r2SCAN+SOC predicts that hexagonal ZrWN2 (P-6m2) has a DOS within ~0.2 eV of E_F of 0.379 states/eV per atom and an average v_F of 5.777 10⁵ m/s.

SCAN+rVV10 gives tetragonal In2PdNi (P4/mmm) (applied [001]–[100] shear of +6.75%) a DOS within ~0.2 eV of E_F of 0.374 states/eV per atom, an average v_F of 8.328 10⁵ m/s, a strain energy of 16.05 meV/atom and a σ_shear of 4.579 GPa.

HSE06 predicts that orthorhombic Ta4Pd5Au (Cmmm) has a DOS within ~0.2 eV of E_F of 0.477 states/eV per atom.

r2SCAN predicts that trigonal Hf2O (P-3m1) (lattice parameters set to Ti2O values) has a DOS within ~0.2 eV of E_F of 0.185 states/eV per atom and an average v_F of 7.604 10⁵ m/s.

r2SCAN gives monoclinic Zr2MoCN (C2) a DOS within ~0.2 eV of E_F of 0.358 states/eV per atom.

r2SCAN gives BaSbAs (Amm2) (at 3 GPa) (remark: doubtful) a DOS within ~0.2 eV of E_F of 0.267 states/eV per atom.

PBEsol gives ZrPd2Cd (Fm-3m) (on the lattice of ZrPd2In) a DOS within ~0.2 eV of E_F of 0.652 states/eV per atom and an average v_F of 5.020 10⁵ m/s.

r2SCAN+D3(BJ) gives NaPVO4 (I-4) (remark: doubtful: the run may have ended in a false, metastable or unconverged electronic or spin state) a DOS within ~0.2 eV of E_F of 0.723 states/eV per atom and a spin polarization near E_F of 100 %.